First-principles data

crystal & space group & method & magnetic moment [Bohr magnetons per atom] \\
\hline
Rb3ScCr2Se6 & C2/m & r²SCAN+rVV10 & 0.50 \\
SrV13O18 & P1 & r²SCAN+U & 0.00 \\
MnO$_2$ (manganese(IV) oxide) & #186 & r²SCAN+U+rVV10 & 1.00 \\
AmTl$_2$P$_4$O$_{12}$ & #82 & r2SCAN & 0.37 \\